tetragonal molybdenum ruthenium silicide (MoRu3Si2) in #123, substitutional Pt impurity at the Ru site (13-fold site), substitution level 1/12; MACE-MPA-0 (machine-learned potential); substitution energy 0.0 eV
rhombohedral intermetallic Li3In2 (10-11) in #166, film 3.9 angstroms in thickness; DFT-PBEsol; work function 2.8 eV
SrInAlTe4, (100) film, about 12 Å thick (on the ordered crystal's own axes), with S for the outermost Te; DFT-HSE06; computed band gap 2.0 eV
SrGa2O4 in I-42d, neutral O vacancy, 28-atom cell, from the pure elements; r²SCAN+D3(BJ); formation energy 4.8 eV
monoclinic PtSn3S6Te2 in #8; DFT-r2SCAN; lattice constant a 12.76 Å; lattice constant b 7.836 Å; lattice constant c 7.407 Å
trigonal Sn3ZrS6Se2 in #156, substitutional As impurity at the S site (site 4 of 6), substitution level 1/18; r²SCAN+rVV10; substitution energy 2.2 eV
tetragonal calcium iridium silicide (CaIr4Si2) in #136, (001) face, film 9.6 angstroms in thickness; DFT-r2SCAN; work function 4.6 eV
monoclinic ordered RhAs0.5Sb0.5 in #14, substitutional Bi impurity at the As site, x_Bi = 12.5%; r²SCAN+SOC; density of states within about 0.4 eV of the Fermi level 0.444 states/eV per atom
tetragonal HfRb2ClBr5 in #107, substitutional Te impurity at the Br site (5-fold site), substitution level 1/20; DFT-HSE06 (remark: doubtful: the cell's symmetry or starting geometry may have kept it from a lower structure); computed widest gap near the Fermi level 1.698 eV; computed gap between filled and empty levels 1.489 eV
Cu2SiS3 in Fdd2, (010) surface, 5.5 Å film; DFT-r2SCAN; surface energy 0.4 J/m²
c-Zr3N4 in I-43d, Rh substituting for Zr, 16.7% Rh; WC (remark: doubtful: the moment doesn't fit the electron count, so bands are partly filled on this k-mesh); net spin moment of the cell 0.676 μB; largest spin moment on one atom 0.325 μB
orthorhombic strontium carbonate (110) in #40, film 10.7 angstroms in thickness; r²SCAN+D4; surface energy 0.4 J/m²
monoclinic Rb2Po3 in #9, substitutional Ba impurity at the Rb site (site 2 of 2), substitution level 1/12; DFT-HSE06 (remark: doubtful: it includes the strain energy of another functional's geometry); substitution energy -1.6 eV
trigonal ordered HfSe1.4Te0.6 in #156, neutral vacant Te site (site 1 of 3), periodic cell with 45 atoms; HSE06+D3(BJ); density of states within about 0.4 eV of the Fermi level 0.244 states/eV per atom
trigonal Ca3Pd9B2Sn in #164, substitutional Zr impurity at the Ca site (12-fold site), substitution level 1/6; DFT-r2SCAN; substitution energy -0.1 eV
orthorhombic HfTiCN in #25, neutral antisite Ti on the Hf sublattice (next to 2 C and 4 N), periodic cell with 32 atoms; DFT-r2SCAN; density of states within about 0.4 eV of the Fermi level 0.287 states/eV per atom
Co3AuSn2 in P-3m1, (10-10) surface, 11.2 Å film; r²SCAN+rVV10; net magnetic moment 0.7 μB per atom
chalcopyrite ZnSnAs2 in I-42d, Si substituting for Sn, 1 in 8; HISS; computed widest gap near the Fermi level 1.301 eV; computed gap between filled and empty levels 1.301 eV [experiment: undoped ZnSnAs2 (chalcopyrite, I-42d): band gap = 0.73 eV (300 K)]
cubic tribarium silicate in #215; DFT-HSE06; median energy of the optical transitions 11.67 eV
tetragonal intermetallic RhGa4 (101) in #114, film 7.9 angstroms in thickness; rSCAN (remark: doubtful: it includes the strain energy of another functional's geometry); surface energy 0.5 J/m²
monoclinic In2Bi2Sb2Te9 in #12, 2D sheet, 1L nanosheet; rVV10; electron affinity 4.9 eV
orthorhombic intermetallic Ca2Ag5Zn5 in #47, neutral vacant Ca site (next to 10 Ag and 8 Zn), 24-atom host supercell, chemical potentials taken from the elemental phases; DFT-PBEsol; formation energy 2.8 eV
tetragonal ordered PbS0.2Se0.6Te0.2 in #107, neutral vacant Pb site (next to 1 S and 5 Se), periodic cell with 30 atoms; DFT-r2SCAN; mean outward shift of the defect site's first shell of neighbours 0.078 Å; largest shift of a host atom 0.219 Å
Sr2GaNbO6 in I4/m, (100) surface, 8.3 Å film; N12; electron affinity 2.8 eV
trigonal intermetallic Ru7Rh2Pt5 in #156, substitutional Fe impurity at the Rh site (next to 3 Pt, 6 Rh and 3 Ru), x_Fe = 25%; DFT-PBEsol; density of states within about 0.4 eV of the Fermi level 1.125 states/eV per atom; spin polarisation near the Fermi level 1.63 %; largest spin moment on one atom 2.196 μB
Ti2PdSi2 in C2/m, As substituting for Si (next to 3 Pd, 1 Si and 5 Ti), 1 in 12; DFT-PBEsol; density of states within about 0.4 eV of the Fermi level 0.610 states/eV per atom
monoclinic Al2Ga2NP3 (010) in #8, film 3.7 angstroms in thickness; r²SCAN+SOC; surface energy 0.7 J/m²
cubic strontium titanium osmium oxide (Sr2TiOsO6) in #225; DFT-PBEsol; density of states within about 0.4 eV of the Fermi level 0.424 states/eV per atom
trigonal palladium gold antimonide (PdAuSb2) in #164, (10-10) face, film 3.7 angstroms in thickness; MS-B86bl (remark: doubtful: it includes the strain energy of another functional's geometry); surface energy 0.4 J/m²
rhombohedral lithium lanthanum iron oxide (LiLa2FeO6) in #148, neutral vacant Fe site, periodic cell with 40 atoms; DFT-HSE06 (remark: not the ground state); computed widest gap near the Fermi level 1.895 eV; computed gap between filled and empty levels 1.895 eV; net spin moment of the cell 14 μB; largest spin moment on one atom 2.792 μB
tetragonal GaInCu4TiSc in #123; EV93; density of states within about 0.4 eV of the Fermi level 0.640 states/eV per atom
A15 AuV3, substitutional Co impurity at the Au site, substitution level 1/8; DFT-PBEsol; substitution energy -0.5 eV